DFT results

| Crystal | Space group | Functional | Result |
|---|---|---|---|
| TaNbSb₄ | #8 | r2SCAN | field gradient Vzz (Ta) -17.4 ×10²¹ V/m²; field gradient's asymmetry (Ta) 0.28; quadrupole coupling size (Ta) 1335 MHz; highest NQR line (Ta) 284 MHz; field gradient Vzz (Nb) -6.51 ×10²¹ V/m²; field gradient's asymmetry (Nb) 0.31 |
| Rb₂LaCeS₄ | #10 | r²SCAN+rVV10 | calculated least direct gap 0.86 eV |